monoclinic LaBaCl<sub>4</sub> (C2/c, no. 15); HSE06; computed bandgap energy 0.00 eV
rhombohedral PtPd<sub>2</sub>Sr (R-3m, no. 166); r²SCAN; atomic volume 19.3 Å³/atom